{"formula": "single gas-phase pair of neutral Hf and Bi atoms", "case": "zero of energy at infinitely separated atoms, lowest electronic state obtained", "xc": "scalar-relativistic ωB97M-V", "remark": "not checked against measurements; lacks spin-orbit coupling, which matters here", "interaction energy (2 Å apart) [eV]": 3.764, "interaction energy (2.2 Å apart) [eV]": -0.161, "interaction energy (2.4 Å apart) [eV]": -1.633}
{"formula": "single gas-phase pair of neutral C and Si atoms", "case": "zero of energy at infinitely separated atoms, lowest electronic state obtained", "xc": "scalar-relativistic MP2", "remark": "not checked against measurements", "interaction energy (0.07 Å apart) [eV]": 10890.5, "interaction energy (0.1 Å apart) [eV]": 6466.0, "interaction energy (0.125 Å apart) [eV]": 4543.3, "interaction energy (0.15 Å apart) [eV]": 3358.6, "interaction energy (0.2 Å apart) [eV]": 2040.2, "interaction energy (0.25 Å apart) [eV]": 1345.6}
{"formula": "single gas-phase pair of neutral Cl and Tl atoms", "case": "zero of energy at infinitely separated atoms, lowest electronic state obtained", "xc": "scalar-relativistic PBE0", "remark": "not checked against measurements; lacks spin-orbit coupling, which matters here", "interaction energy (1.6 Å apart) [eV]": 10.33, "interaction energy (1.8 Å apart) [eV]": 1.764, "interaction energy (2 Å apart) [eV]": -2.145, "interaction energy (2.2 Å apart) [eV]": -3.794}
{"formula": "single gas-phase pair of neutral Mn and Re atoms", "case": "zero of energy at infinitely separated atoms, lowest electronic state obtained", "xc": "scalar-relativistic CCSD(T)", "remark": "not checked against measurements; lacks spin-orbit coupling, which matters here; less sure, as one determinant describes the pair poorly", "interaction energy (1.6 Å apart) [eV]": 4.990, "interaction energy (2 Å apart) [eV]": 1.399, "interaction energy (2.2 Å apart) [eV]": 0.777}
{"formula": "single gas-phase pair of neutral Ne and Bi atoms", "case": "zero of energy at infinitely separated atoms, lowest electronic state obtained", "xc": "scalar-relativistic MP2", "remark": "not checked against measurements; lacks spin-orbit coupling, which matters here", "interaction energy (0.9 Å apart) [eV]": 174.3, "interaction energy (1 Å apart) [eV]": 112.2, "interaction energy (1.1 Å apart) [eV]": 71.78, "interaction energy (1.2 Å apart) [eV]": 46.25, "interaction energy (1.3 Å apart) [eV]": 30.18, "interaction energy (1.4 Å apart) [eV]": 20.04}
{"formula": "single gas-phase pair of neutral Zn and Pt atoms", "case": "zero of energy at infinitely separated atoms, lowest electronic state obtained", "xc": "scalar-relativistic CCSD(T)", "remark": "not checked against measurements; lacks spin-orbit coupling, which matters here", "interaction energy (1 Å apart) [eV]": 176.0, "interaction energy (1.1 Å apart) [eV]": 110.6, "interaction energy (1.2 Å apart) [eV]": 69.86, "interaction energy (1.3 Å apart) [eV]": 43.75, "interaction energy (1.4 Å apart) [eV]": 26.93, "interaction energy (1.5 Å apart) [eV]": 16.06}
{"formula": "single gas-phase pair of neutral C and P atoms", "case": "zero of energy at infinitely separated atoms, lowest electronic state obtained", "xc": "scalar-relativistic LDA", "remark": "not checked against measurements", "interaction energy (1.3 Å apart) [eV]": -4.067, "interaction energy (1.4 Å apart) [eV]": -5.958}
{"formula": "single gas-phase pair of neutral S and Nb atoms", "case": "zero of energy at infinitely separated atoms, lowest electronic state obtained", "xc": "scalar-relativistic MP2", "remark": "not checked against measurements", "interaction energy (1.2 Å apart) [eV]": 44.66, "interaction energy (1.3 Å apart) [eV]": 27.28, "interaction energy (1.4 Å apart) [eV]": 15.47, "interaction energy (1.5 Å apart) [eV]": 7.459, "interaction energy (1.6 Å apart) [eV]": 2.092, "interaction energy (1.8 Å apart) [eV]": -3.588}
{"formula": "single gas-phase pair of neutral Li and Al atoms", "case": "zero of energy at infinitely separated atoms, lowest electronic state obtained", "xc": "scalar-relativistic r2SCAN", "remark": "not checked against measurements", "interaction energy (2 Å apart) [eV]": 0.011, "interaction energy (2.2 Å apart) [eV]": -0.601}
{"formula": "single gas-phase pair of neutral Ba and Ta atoms", "case": "zero of energy at infinitely separated atoms, lowest electronic state obtained", "xc": "scalar-relativistic r2SCAN", "remark": "not checked against measurements", "interaction energy (0.9 Å apart) [eV]": 489.6, "interaction energy (1 Å apart) [eV]": 312.0, "interaction energy (1.1 Å apart) [eV]": 201.9}
{"formula": "single gas-phase pair of neutral He and Y atoms", "case": "zero of energy at infinitely separated atoms, lowest electronic state obtained", "xc": "scalar-relativistic CCSD(T)", "remark": "not checked against measurements", "interaction energy (0.7 Å apart) [eV]": 77.60, "interaction energy (0.8 Å apart) [eV]": 50.59, "interaction energy (0.9 Å apart) [eV]": 34.13, "interaction energy (1 Å apart) [eV]": 23.37, "interaction energy (1.1 Å apart) [eV]": 16.03, "interaction energy (1.2 Å apart) [eV]": 10.93}
{"formula": "single gas-phase pair of neutral Zn and Mo atoms", "case": "zero of energy at infinitely separated atoms, lowest electronic state obtained", "xc": "scalar-relativistic Hartree-Fock", "remark": "not checked against measurements", "interaction energy (0.3 Å apart) [eV]": 8055.4, "interaction energy (0.35 Å apart) [eV]": 5428.1, "interaction energy (0.4 Å apart) [eV]": 3759.0, "interaction energy (0.45 Å apart) [eV]": 2683.3, "interaction energy (0.5 Å apart) [eV]": 1977.6, "interaction energy (0.6 Å apart) [eV]": 1060.0}
{"formula": "single gas-phase pair of neutral As and Y atoms", "case": "zero of energy at infinitely separated atoms, lowest electronic state obtained", "xc": "scalar-relativistic CCSD(T)", "remark": "not checked against measurements", "interaction energy (0.9 Å apart) [eV]": 243.6, "interaction energy (1 Å apart) [eV]": 160.6, "interaction energy (1.1 Å apart) [eV]": 107.1, "interaction energy (1.2 Å apart) [eV]": 71.20, "interaction energy (1.3 Å apart) [eV]": 47.31, "interaction energy (1.5 Å apart) [eV]": 20.73}
{"formula": "single gas-phase pair of neutral Ge and Sn atoms", "case": "zero of energy at infinitely separated atoms, lowest electronic state obtained", "xc": "scalar-relativistic CCSD(T)", "remark": "not checked against measurements", "interaction energy (1.4 Å apart) [eV]": 27.47, "interaction energy (1.5 Å apart) [eV]": 17.24, "interaction energy (1.6 Å apart) [eV]": 10.47, "interaction energy (1.8 Å apart) [eV]": 2.952, "interaction energy (2 Å apart) [eV]": -0.267, "interaction energy (2.2 Å apart) [eV]": -1.788}
{"formula": "single gas-phase pair of neutral B and Hf atoms", "case": "zero of energy at infinitely separated atoms, lowest electronic state obtained", "xc": "scalar-relativistic Hartree-Fock", "remark": "not checked against measurements; lacks spin-orbit coupling, which matters here", "interaction energy (0.7 Å apart) [eV]": 188.2, "interaction energy (0.8 Å apart) [eV]": 112.4, "interaction energy (0.9 Å apart) [eV]": 67.40, "interaction energy (1 Å apart) [eV]": 40.92, "interaction energy (1.1 Å apart) [eV]": 25.41, "interaction energy (1.2 Å apart) [eV]": 16.24}
{"formula": "single gas-phase pair of neutral Rh and Ta atoms", "case": "zero of energy at infinitely separated atoms, lowest electronic state obtained", "xc": "scalar-relativistic r2SCAN", "remark": "not checked against measurements", "interaction energy (0.35 Å apart) [eV]": 10879.9, "interaction energy (0.4 Å apart) [eV]": 7435.5, "interaction energy (0.45 Å apart) [eV]": 5163.5, "interaction energy (0.5 Å apart) [eV]": 3627.4, "interaction energy (0.6 Å apart) [eV]": 1928.9, "interaction energy (0.7 Å apart) [eV]": 1094.8}